Simulation summary

compound, case, method, remark, result
aqueous cleavage of the As-O bond of As(OH)2-OAs(OH)2 (a cluster model of the native oxide of a III-V compound of As) by H2O2 (keeping its O-O bond), "3 further explicit waters, etchant at 1 mol/L, direct path with no adduct", LC-ωPBE-D3(BJ)/SMD//B3LYP-D4, this method missed its lab check; a lower path may exist, Gibbs energy of activation at 25 °C taken as the largest increase from the reactants or any preceding minimum 89.3 kJ mol⁻¹; log10 of the per-bond transition state theory rate in s⁻¹ at 25 °C in 1 M etchant -2.8
the aqueous cleavage of the Al-N bond of Al(OH)2(H2O)-NHAl(OH)2(H2O) (a cluster model of AlN) by H2PO4⁻, "3 further explicit waters, etchant at 1 mol/L, an alternative to the lowest path found, a path on which the metal first binds the new group", LC-ωPBE-D3(BJ)/SMD//B3LYP-D4, "this method missed its lab check; the metal has fewer neighbors than in many solids, so may react far more easily than its film; the metal may hold too few waters; ωB97M-V's barriers on metals are below measured ones; forms with a further bridge, which can be much lower, were left out", Gibbs energy of activation at 25 °C taken as the largest increase from the reactants or any preceding minimum 49.4 kJ mol⁻¹
acid-hydrolytic rupture of the Si–N linkage of Si(NH2)2(OH)-NHSiH3 (a molecular model of silicon nitride) by H3O⁺ in aqueous media, "3 further explicit waters, etchant at 1 mol/L, an alternative to the lowest path found, associative path", r2SCAN-D4/SMD//B3LYP-D4, this method missed its lab check; ωB97M-V's Si-N barriers are far below those from measured etch rates, Gibbs energy of activation at 25 °C taken as the largest increase from the reactants or any preceding minimum 61.3 kJ mol⁻¹
the aqueous cleavage of the Si-O bond of Si(OH)2-O in the ring Si(OH)2O(SiH2O)4 (a cluster model of SiO2) by H3PO4, "3 further explicit waters, etchant at 1 mol/L, associative path", PBE0-D3(BJ)/SMD//B3LYP-D4, this method missed its lab check, Gibbs energy of activation at 25 °C taken as the largest increase from the reactants or any preceding minimum 65.0 kJ mol⁻¹; log10 of the per-bond transition state theory rate in s⁻¹ at 25 °C in 1 M etchant 1.4